{"compound": "a rearranged form of amorphous Al2O3 with OH, after adsorbing 0.9 HCl per nm²", "system": "1.11 nm² cell", "method": "r2SCAN+rVV10", "remark": "a rebuilt layer, which a real surface needn't reach; from a provisional projection; one patch of a glass that a learned potential made", "avg. ICOHP (Al–O back bonds, intact), before modification, surface Al binding 1 added Cl [eV]": -4.66, "final-state average ICOHP of the unbroken back bonds to O of surface Al atoms having 1 added Cl neighbours [eV]": -4.56}
{"compound": "gas-phase DEA pathway from NbO2(OH) to the fragment anion OH⁻ and its neutral counterpart NbO2", "method": "r2SCAN-D4//ωB97X-D3(BJ)", "remark": "not checked against measurements", "minimum energy thermochemically required for the reaction at 0 K [eV]": 3.23}
{"compound": "gold", "space_group": "#225", "system": "freestanding 0.44-nm-thick (110)-oriented thin film, number of atomic layers N = 3", "method": "r²SCAN", "electronic density of states at the Fermi energy, N(EF) [states/(eV atom)]": 0.320}
{"compound": "SiH3(NiPr2) adsorbed on fluorinated β-Ga2O3(010), with 2.9 terminal F and 8.7 bridging F per nm²", "system": "coverage 0.73 per nm², intact", "method": "RPBE-D3//r2SCAN+rVV10", "remark": "not checked against measurements; the surface is metastable, as it has a lower form; at best metastable, as a reacted form is lower in r2SCAN+rVV10", "energy of adsorption, negative when adsorption is favorable [eV]": -1.16}